First-principles data

[transition-state theory on RPBE with r2SCAN+rVV10's prefactor] lone Sn ad-atom on Cu(110) (remark: the same calculation in r2SCAN+rVV10 missed its lab check on barriers; the prefactor is assumed, and may be tenfold off): atomic exchange rate per path, adatom with surface atom, at 25 °C = 1.9e+07 s⁻¹, atomic exchange rate per path, adatom with surface atom, at 100 °C = 1.9e+08 s⁻¹, atomic exchange rate per path, adatom with surface atom, at 250 °C = 2.6e+09 s⁻¹, atomic exchange rate per path, adatom with surface atom, at 400 °C = 1.1e+10 s⁻¹
[transition-state theory on r2SCAN+rVV10 with PBEsol's prefactor] a single Bi adatom on Rh(110) (remark: this method missed its lab check on barriers; the slab's magnetism may be an artefact; the prefactor is assumed, and may be tenfold off): atomic exchange rate per path, adatom with surface atom, at 25 °C = 9.7e-08 s⁻¹, atomic exchange rate per path, adatom with surface atom, at 100 °C = 0.00067 s⁻¹, atomic exchange rate per path, adatom with surface atom, at 250 °C = 16 s⁻¹, atomic exchange rate per path, adatom with surface atom, at 400 °C = 4200 s⁻¹